With r²SCAN+U+rVV10 shifted to the HSE06 gap, we obtain for MnGe3Cl8 in P1, no. 1 a refractive index (589 nm, 18° from c) of 2.07, a 589 nm refractive index along an indicatrix axis inclined at 50° to b of 2.09 and a RI at 589 nm (vibration direction 34° from a) of 2.12.
Calculations on Mg2VO2(BO3) in Pbam, no. 55 with r²SCAN+U shifted to the HSE06 gap yield a refractive index for 589 nm light polarised parallel to the a-axis of 1.82, a b-axis refractive index at 589 nm of 1.77 and an index of refraction for c-polarized light (589 nm) of 1.98.
Calculations on Sr2ScUS6 in P21/c with r²SCAN shifted to the HSE06 gap yield a RI at 589 nm (vibration direction 5° from a) of 2.61, a b-axis refractive index at 589 nm of 2.64 and a refractive index at 589 nm nearly normal to the ab plane of 2.64.
With r²SCAN shifted to the HSE06 gap, we obtain for Rh2S3 in R-3, no. 148 a refractive index at 589 nm (E ⊥ c) of 4.21 and an index of refraction for c-polarized light (589 nm) of 3.40.
Calculations on KPbCl3 in Cmcm, no. 63 with r²SCAN shifted to the HSE06 gap + SOC yield a refractive index for 589 nm light polarised parallel to the a-axis of 1.99, a b-axis refractive index at 589 nm of 1.96 and an index of refraction for c-polarized light (589 nm) of 2.00.
Calculations on CaIrF5 in C2/c, no. 15 with r²SCAN shifted to the HSE06 gap yield a b-axis refractive index at 589 nm of 1.57, a refractive index along a* (λ = 589 nm) of 1.58 and an index of refraction for c-polarized light (589 nm) of 1.67.
Calculations on Ca2InRhO6 in P2_1/c, no. 14 with r²SCAN shifted to the HSE06 gap yield a refractive index (589 nm, 42° from c) of 2.42, a 589 nm refractive index along an indicatrix axis inclined at 38° to b of 2.75 and a RI at 589 nm (vibration direction 37° from a) of 3.02.
With r²SCAN+rVV10 shifted to the HSE06 gap, we obtain for C6H12N2O4 in P2_1, no. 4 a refractive index (589 nm, 38° from c) of 1.60, a b-axis refractive index at 589 nm of 1.60 and a RI at 589 nm (vibration direction 19° from a) of 1.62.
With r²SCAN+rVV10 shifted to the HSE06 gap, we obtain for CH3LiO3 in Pna2_1, no. 33 a refractive index for 589 nm light polarised parallel to the a-axis of 1.53, a b-axis refractive index at 589 nm of 1.39 and an index of refraction for c-polarized light (589 nm) of 1.58.
Calculations on Cs2MnGaH6 in P-3m1 with r²SCAN shifted to the HSE06 gap yield a refractive index at 589 nm (E ⊥ c) of 1.94 and an index of refraction for c-polarized light (589 nm) of 2.23.
Calculations on NaHgCrCl6 in P-31c with r²SCAN+U+rVV10 shifted to the HSE06 gap yield a refractive index at 589 nm (E ⊥ c) of 1.98 and an index of refraction for c-polarized light (589 nm) of 1.91.
Calculations on beta-SnS with r²SCAN+rVV10 shifted to the HSE06 gap yield a refractive index for 589 nm light polarised parallel to the a-axis of 5.64, a b-axis refractive index at 589 nm of 4.40 and an index of refraction for c-polarized light (589 nm) of 5.41. In the lab, SnS (orthorhombic) shows a refractive index of 3.6 (single crystal, infrared, extrapolated to zero wavelength, excluding lattice and free-carrier parts, infrared reflection).
Calculations on Pt3TeO8 in P6_3mc, no. 186 with r²SCAN shifted to the HSE06 gap yield a refractive index at 589 nm (E ⊥ c) of 3.13 and an index of refraction for c-polarized light (589 nm) of 2.70.
Calculations on CdNpF6 in R-3, no. 148 with r²SCAN shifted to the HSE06 gap yield a refractive index at 589 nm (E ⊥ c) of 1.49 and an index of refraction for c-polarized light (589 nm) of 1.51.
With r²SCAN+rVV10 shifted to the HSE06 gap, we obtain for K4NaCuO2S in P4/mmm, no. 123 a refractive index at 589 nm (E ⊥ c) of 1.78 and an index of refraction for c-polarized light (589 nm) of 1.81.
With r²SCAN+rVV10 shifted to the HSE06 gap, we obtain for C19H15N3O3 in P-1, no. 2 a RI at 589 nm (vibration direction 30° from a) of 1.75, a 589 nm refractive index along an indicatrix axis inclined at 45° to b of 1.83 and a refractive index n for 589 nm light polarised in a different direction, also at 45° to [010] of 2.09.
Calculations on BaAg2S2 in Pnma, no. 62 with r²SCAN shifted to the HSE06 gap yield a refractive index for 589 nm light polarised parallel to the a-axis of 2.93, a b-axis refractive index at 589 nm of 2.65 and an index of refraction for c-polarized light (589 nm) of 3.05.
With r²SCAN+U shifted to the HSE06 gap, we obtain for CsMoF6 in Immm a refractive index for 589 nm light polarised parallel to the a-axis of 1.40, a b-axis refractive index at 589 nm of 1.41 and an index of refraction for c-polarized light (589 nm) of 1.40.
Calculations on Ni(N2H4)3(NO3)2 in P-3c1, no. 165 with r²SCAN+rVV10 shifted to the HSE06 gap yield a refractive index at 589 nm (E ⊥ c) of 1.75 and an index of refraction for c-polarized light (589 nm) of 1.59.
Calculations on Cs2RbInBi2 in Ibam with r²SCAN shifted to the HSE06 gap + SOC yield a refractive index for 589 nm light polarised parallel to the a-axis of 2.87, a b-axis refractive index at 589 nm of 2.88 and an index of refraction for c-polarized light (589 nm) of 3.11.
With r²SCAN+rVV10 shifted to the HSE06 gap, we obtain for BaGa2UCl8 in Pmmm, no. 47 a refractive index for 589 nm light polarised parallel to the a-axis of 2.13, a b-axis refractive index at 589 nm of 2.09 and an index of refraction for c-polarized light (589 nm) of 2.05.
Calculations on KYI4 in C2/m, no. 12 with r²SCAN+rVV10 shifted to the HSE06 gap yield a RI at 589 nm (vibration direction 26° from a) of 1.98, a b-axis refractive index at 589 nm of 2.02 and a refractive index (589 nm, 40° from c) of 2.06.
Calculations on Tl3CoCl5 in I4/mcm, no. 140 with r²SCAN+U+rVV10 shifted to the HSE06 gap yield a refractive index at 589 nm (E ⊥ c) of 2.11 and an index of refraction for c-polarized light (589 nm) of 2.07.
Calculations on MgGaF5 in P2_12_12_1, no. 19 with r²SCAN shifted to the HSE06 gap yield a refractive index for 589 nm light polarised parallel to the a-axis of 1.43, a b-axis refractive index at 589 nm of 1.44 and an index of refraction for c-polarized light (589 nm) of 1.43.